Simulation summary

We ran DFT-PBE on InGa2P3 (R3) (at 3 GPa) and found that its mean electron effective mass is 0.12 m_e. We ran DFT-PBEsol on NaAsNF (R3m) and found that its mean electron effective mass is 0.59 m_e. We ran DFT-PBE on In₄SiGe₃O₁₄ (R3̄m) (-3% strain along the [11̄00] axis, no transverse cell relaxation) and found that its mean electron effective mass is 0.21 m_e. We ran DFT-PBEsol on ZrGeO₄ (P2₁) and found that its mean electron effective mass is 0.55 m_e. When Ga₅P₂As₂Sb (R3m) is calculated with DFT-r2SCAN (remark: doubtful: the gap is so narrow that the bands may be inverted), the mean electron effective mass is 0.12 m_e. When a 2D form of Bi₄S₃Te₃ (in-plane uniaxial ε = +3%, ⊥ shortest lattice translation, other dimensions kept constant) is calculated with DFT-PBE, the mean electron effective mass is 0.12 m_e. We ran DFT-PBE on Ba2ZrTiO6 (I4mm) (on the lattice of Pb2ZrTiO6) and found that its mean electron effective mass is 0.66 m_e. When Al₄PAs₃ (Pmm2) (biaxial ε_∥ = +1%, (001) plane) is calculated with DFT-PBEsol (remark: doubtful), the mean electron effective mass is 0.32 m_e.